a 2-atom Au cluster on Rh(111) (lowest form found, unreacted with the surface) was studied in PBEsol (remark: the same calculation in r2SCAN+rVV10 missed its lab check), where its binding energy per atom against isolated adatoms (positive if bound) equals 0.10 eV, its energy to detach one atom as an isolated adatom equals 0.21 eV, its energy per atom relative to the bulk metal equals 0.25 eV and its binding energy per atom against free atoms (positive if bound) equals 3.48 eV. Within HSE06 ΔSCF on r²SCAN+rVV10 geometries, a C atom (in C3H8HfN; bonded to 2 H, N and C) of the adsorbed product of the step O-H* + (O)2Hf(NEtMe)2* → (O)3Hf(NEtMe)* + HNEtMe (earlier: Hf(NEtMe)4 binds at O-H and loses NEtMe as HNEtMe, then the grafted group loses NEtMe as HNEtMe to another O-H) on hydroxylated m-HfO2(-111) with terminal and bridging OH coverages of 2.3 and 2.3 nm⁻² (coverage 0.76 per nm²) (remark: its lab check passed, but had no case like this; the product may have lower forms) is found to have a core-level C 1s binding energy (from the vacuum level of the adsorbate-free surface, calibrated to one measured line) of 290.90 eV. one F atom replacing one O atom in amorphous Ga-Zn oxide (Ga:Zn atomic ratio 5:1) (at an O site originally bonded to Ga at 1.81 Å, Ga at 1.87 Å, Ga at 1.96 Å, Fermi level at the conduction band minimum, against ½F2 and ½O2) was studied in HSE06 (remark: a learned potential made the glass; not checked against measurements; one site in one model), where its formation energy (charge +1) equals -0.14 eV. Random substitution of silicon by boron in tetragonal moly disilicide (I4/mmm, no. 139) (5.8 per 100 lattice sites, or 9% of the Si sites) was studied in r²SCAN on PBEsol geometries, where its rough share of the projected density of states at the Fermi level (on Mo) equals 97 %, its rough share of the projected density of states at the Fermi level (on Si) equals 2 % and its rough share of the projected density of states at the Fermi level (on B) equals 1 %. a wurtzite Al0.67Sc0.33N(0001) capacitor with Ti-terminated TiB2(0001) electrodes under short-circuit boundary conditions (8 cation planes thick, ordered alloy with zigzag chains of the rarer cation, AlB2-type TiB2 strained to fit the film, abrupt single-domain model, planes counted from the interface that the polarization points away from) was studied in r²SCAN+rVV10 (remark: not checked against measurements; the electrode is strained by up to 6.8%), where its density of states at the Fermi level in cation plane 7 equals 0.024 per eV per cation and its density of states at the Fermi level in cation plane 8 equals 0.12 per eV per cation. A Zn atom (neighbours O at 1.90, 1.93 and 2.01 Å; nearest metal Zn at 2.75 Å; 1.76 Å from the defect) at an O vacancy (charge +1; the missing O was bonded to 1 In and 2 Zn; nearest metals Zn at 1.8 Å, In at 1.9 Å, Zn at 1.9 Å, Zn at 2.9 Å and In at 3.0 Å) in a-InGaZnO (In:Ga:Zn = 1:1:4) was studied in LAK on r²SCAN geometries (remark: not checked against measurements; a learned potential made the glass; the isotropic part lacks core polarization; this form is never the stable one in HSE06), where its isotropic ⁶⁷Zn hyperfine coupling equals 77.0 MHz, its principal ⁶⁷Zn hyperfine value (smallest in size) equals 67.0 MHz, its principal ⁶⁷Zn hyperfine value (middle in size) equals 69.0 MHz and its principal ⁶⁷Zn hyperfine value (largest in size) equals 95.0 MHz. Within ωB97M-V//ωB97X-D3(BJ), gaseous AsEt2⁺ (cation of: diethylarsenic) is found to have a ground-state spin multiplicity of 1. Within detailed balance with unit sticking on r²SCAN+rVV10//rev-vdW-DF2, SiH3I adsorbed on Ni/Si-terminated NiSi(010) (axes b < a < c) (remark: the same calculation in rev-vdW-DF2 missed its lab check on binding energies; some starts fell apart, so it may be short-lived) is found to have a log10 of the desorption rate constant in s⁻¹ (200 °C) of 2.5, a log10 of the desorption rate constant in s⁻¹ (300 °C) of 5.0 and a log10 of the desorption rate constant in s⁻¹ (400 °C) of 6.7.